First-principles data

ordered Hf0.5Zr0.5Ir (space group Cmcm, No. 63) by r2SCAN meta-GGA → theoretical band gap including spin-orbit coupling 0.00 eV
ZrLa2S5 (space group Pnma, No. 62) by r2SCAN meta-GGA → stiffness matrix element C11 103 GPa, stiffness matrix element C12 71.6 GPa, stiffness matrix element C13 37.2 GPa, stiffness matrix element C22 161 GPa, stiffness matrix element C23 69.8 GPa, stiffness matrix element C33 127 GPa
Sr2MgReN4 (space group P21/m) by r2SCAN meta-GGA → mean Bader basin volume V_Bader of Sr 17.1 Å^3, mean Bader basin volume V_Bader of Mg 5.4 Å^3, mean Bader basin volume V_Bader of Re 13.1 Å^3, mean Bader basin volume V_Bader of N 17.3 Å^3
demicheleite-(Br) (BiSBr) by r²SCAN+rVV10 shifted to the HSE06 gap → refractive index n along [100] at λ = 589 nm 2.88, nb(589 nm) 3.20, real part of the refractive index for E ∥ c at 589 nm 3.08